Calculated properties

LiOsCl$_6$ (P-1)
functional: M08-SO
computed energy band gap: 4.98 eV

Li4AuI2Cl (P2/m)
functional: r2SCAN meta-GGA
density: 4.713 g/cm3
⟨d$_{NN}$⟩: 2.760 angstrom
unit-cell edge length a: 6.810 angstrom
b-axis lattice constant: 4.019 angstrom
lattice constant c: 7.050 angstrom
cell angle beta (conventional cell): 110.2 °

Mn3GaN (Pm-3m)
functional: BEEF-vdW
total magnetic moment per atom: 0.64 μB per atom

LaEuPo$_2$ (P4/mmm), +1.5% [001]/[100] shear strain
functional: GGA-PBEsol
⟨d$_{NN}$⟩: 3.269 angstrom
minimum first-shell distance around Eu: 3.269 angstrom
largest Eu–ligand distance in the first coordination shell: 3.271 angstrom